First-principles data

β-Si3N4(0001) with a mixed termination of 6.0 NH2 nm⁻² and 6.0 NH nm⁻², etch step (*N)2(*NH)Si(OCH3) + HF(g) + H2O(g) → (*N)2SiF(OCH3)···*NH2 + H2O(g) (HF adding across the Si-N back bond (to *NH), with H2O as the proton's relay), simulation cell of 1.50 nm² / transition-state theory on HSE06-D3(BJ)//r2SCAN+rVV10 (remark: r2SCAN+rVV10 missed its lab check on barriers; the products lie above the transition state) / log₁₀ of the surface reaction rate constant k (s⁻¹) from the adsorbed state at 25 °C: -10.8 / log₁₀ of the surface reaction rate constant k (s⁻¹) from the adsorbed state at 250 °C: -0.8 / log₁₀ of the surface reaction rate constant k (s⁻¹) from the adsorbed state at 600 °C: 4.6